Calculated properties

| formula | symmetry | case | functional | remark | result |
|---|---|---|---|---|---|
| ZrW2S4Se2 | P-3m1 | - | HSE06 | - | near-Fermi-level density of states (DOS, window half-width ≈ 0.2 eV) 0.181 states/eV per atom |
| HfTiS₂Se₂ | P3̄m1, trigonal | -0.5% equibiaxial strain in (0001) | rev-vdW-DF2 | - | near-Fermi-level density of states (DOS, window half-width ≈ 0.2 eV) 0.254 states/eV per atom; E(ε) − E(0) 0.553 meV atom⁻¹; mean in-plane stress (negative in compression) -0.671 GPa |
| TiV₂Mn | Fm3̄m, cubic | - | HISS | - | near-Fermi-level density of states (DOS, window half-width ≈ 0.2 eV) 1.180 states/eV per atom; average Fermi velocity 4.008 10⁵ m/s |
| Au2Bi3 | P63/mmc | - | HISS | - | near-Fermi-level density of states (DOS, window half-width ≈ 0.2 eV) 0.389 states/eV per atom |
| hexagonal ditungsten trinitride | - | +2.4% [0001] uniaxial strain | LDA | - | near-Fermi-level density of states (DOS, window half-width ≈ 0.2 eV) 0.425 states/eV per atom |
| Mn₂Hf₂CSi₂ | I4/mmm, tetragonal | - | PBEsol+SOC | - | near-Fermi-level density of states (DOS, window half-width ≈ 0.2 eV) 0.618 states/eV per atom; highest spin moment of any atom 0.806 Bohr magnetons; largest absolute orbital contribution to an atom's magnetic moment 0.013 Bohr magnetons |
| MgMnRhPt | F4̄3m, cubic | - | rMS-RPBEl | - | near-Fermi-level density of states (DOS, window half-width ≈ 0.2 eV) 0.474 states/eV per atom; average Fermi velocity 4.598 10⁵ m/s; spin polarisation near the Fermi level 28.16 %; highest spin moment of any atom 3.912 Bohr magnetons |
| NbSnPtTe₆ | R3, rhombohedral | +1% equibiaxial strain in (0001) | rVV10 | doubtful | near-Fermi-level density of states (DOS, window half-width ≈ 0.2 eV) 0.515 states/eV per atom |